Calculated properties

crystal	space group	system	functional	remark	quadrupole coupling eQVzz/h of ⁹¹Zr [MHz]	net spin on the atom (in its Voronoi cell) [electrons]
monoclinic zirconia	No. 14	Al-N pair (Al_{Zr}–N_{O}), charge +1, spin 1/2, on the O site with 3 Zr at a mean 2.09 Å, about C1 symmetry, nucleus: Zr with 6 O at 2.03 to 2.30 Å and 1 N at 2.24 Å, 2.24 Å from the atom with the most spin	PBEsol on HSE06 geometries	this charge is never the stable one	-49.4	-0.010